DFT results

Task: estimate the HISS result for one Cl atom replacing one O atom in amorphous In-Ga-Zn oxide (In:Ga:Zn atomic ratio 3:2:1) (original O-site coordination: 1 Ga + 3 In at 1.97, 2.12, 2.19 and 2.22 Å, respectively) (remark: a learned potential made the glass; not checked against measurements; one site in one model).
Answer: Fermi level, counted upwards from the conduction band minimum, at which the ion takes two electrons and parts into a neutral O vacancy and a distant ion (charge +1) -0.03 eV

Task: estimate the HISS result for a substitutional chlorine impurity (Cl_O) in amorphous InGaZnO4 (original O-site coordination: 1 Ga + 3 In at 1.83, 2.11, 2.18 and 2.27 Å, respectively) (remark: a learned potential made the glass; not checked against measurements; one site in one model; a lower form of another sort isn't counted).
Answer: Fermi level, counted upwards from the conduction band minimum, at which the ion takes two electrons and parts into a neutral O vacancy and a distant ion (charge +1) -0.69 eV